Simulation summary

| compound | space group | case | functional | remark | result |
|---|---|---|---|---|---|
| NaCdVO4(110) surface | Cmcm | outermost layer O, subsurface V, Na and 2 O | r2SCAN | - | outward displacement of the outermost O atoms relative to the slab centre -0.23 angstrom |
| RbBiCr4O14 | P21/c | Bi on Rb's site | r²SCAN with HSE06 band edges | further charges may be stable | ZPL energy for hole capture by the +1 charge state 2.21 eV; reorganisation energy λ for hole capture by a centre of charge +1 0.74 eV; average phonon energy for hole capture in charge state +1 79 meV; classical energy barrier for hole capture by multiphonon emission at charge +1 0.74 eV; PL band maximum ħω_max for radiative capture of a VBM hole in charge state +1 1.48 eV; emission bandwidth at room temperature for hole capture by a center of charge +1 0.60 eV |
| TiVN2 | P4/mmm | neutral Va_Ti center, Ti-rich | r2SCAN | - | formation energy before relaxation 4.74 eV; net magnetic moment change Δμ 0.0 μ_B |
| Ba4TiSb4 | P4_2/nmc | Cr_Ti center | r²SCAN+rVV10 with HSE06 band edges | further charges may be stable | no. of unpaired e⁻ (charge 0) 2; no. of unpaired e⁻ (charge -1) 3; no. of unpaired e⁻ (charge -2) 4; no. of unpaired e⁻ (charge -3) 5 |
| Mg3N2 (trimagnesium dinitride) | R-3c | (10-11) surface plane, outermost layer half a layer of Mg, subsurface N, Mg and Mg, from the bulk band edges | HSE06 | - | electron affinity χ 2.63 eV |
| zircon (ZrSiO4) | - | Vac_O–Vac_O | HSE06 | - | metastable (0/1-) charge transition level above the VBM 5.85 eV; metastable (0/1-) charge transition level below the CBM 0.60 eV; metastable (1-/2-) charge transition level above the VBM 5.84 eV; metastable (1-/2-) charge transition level below the CBM 0.61 eV |
| AgAlTeSe(101) surface | I2_12_12_1 | outermost layer Te, subsurface Al, from the bulk band edges | r²SCAN+rVV10 | - | ionization energy 5.77 eV |
| CaIrZn3 | P4/nmm | dilute V solute | r2SCAN | it replaces Zn; with a chemical potential of -0.19 eV for the replaced atom | enthalpy of solution from the pure element 0.60 eV |